When Nb on Mo's site at the 1/2⟨111⟩ edge dislocation in Mo (space group Im-3m) (Burgers vector 1/2⟨111⟩, line along ⟨112⟩, glide plane (110), one defect per 7.7 Å of line) is calculated with GGA-PBEsol, the nearest-neighbor distance of Nb in the bulk is 2.73 Å and the q_Löwdin(Nb), bulk is 0.05 e.
When Nb_W at the 1/2⟨111⟩ screw dislocation in cubic tungsten (W) (space group Im-3m) (Burgers vector b = 1/2⟨111⟩, ξ = ⟨111⟩, linear defect density of 1 per 8.2 Å) is calculated with GGA-PBEsol, the shortest interatomic distance to Nb at the core is 2.68 Å, the net charge of Nb at the dislocation core from Löwdin population analysis is 0.08 e, the distance of the lowest-energy site from the dislocation core centre is 3.0 Å and the percentage excess in Voronoi volume at its preferred site in the pristine core is 1.4 %.